Calculated properties

Compound, Symmetry, Case, Theory, Remark, Result
monoclinic ordered W0.5Mo0.5Se2, C2/m, "-4.5% uniaxial strain along [010], other dimensions held", GFN1-xTB (tight binding), -, "hole mass (harmonic mean over directions) 0.586 m_e; energy relative to the unstrained cell 21.43 meV/atom; uniaxial stress, positive in tension -8.476 GPa"
orthorhombic ordered Ga0.75Al0.25P0.25As0.75, Amm2, -, DFT (LDA), -, hole mass (harmonic mean over directions) 0.145 m_e
TiGeO4, Pmmm, -1% uniaxial strain along [100], GLLB-SC, -, hole mass (harmonic mean over directions) 2.071 m_e
monoclinic ZrSn2PtSe8, C2/m, -, DFT-r2SCAN, doubtful, hole mass (harmonic mean over directions) 0.668 m_e